First-principles data

Crystal & Symmetry & Functional & Result \\
\hline
Sr2Cu3Ga & Fmmm & r²SCAN & nearest-neighbour spacing d(Cu–Cu) 2.44 Å; nearest-neighbour bond length d(Cu–Ga) 2.44 Å; nearest-neighbour bond length d(Sr–Cu) 3.26 Å \\
CsBePuS$_3$ & P2$_1$/m & r2SCAN+rVV10 & nearest-neighbour bond length d(Be–S) 2.05 Å; nearest-neighbour bond length d(Pu–S) 2.76 Å; nearest-neighbour bond length d(Cs–S) 3.49 Å \\
Al$_2$Te$_2$BrCl & Cm & r2SCAN+rVV10 & nearest-neighbour bond length d(Al–Cl) 2.11 Å; nearest-neighbour bond length d(Al–Br) 2.27 Å; nearest-neighbour bond length d(Al–Te) 2.65 Å \\
Gd1 K2 O8 P2 Rb1 & P-3m1 & r²SCAN & nearest-neighbour bond length d(P–O) 1.50 Å; nearest-neighbour bond length d(Gd–O) 2.28 Å; nearest-neighbour bond length d(K–O) 2.57 Å; nearest-neighbour bond length d(Rb–O) 3.14 Å \\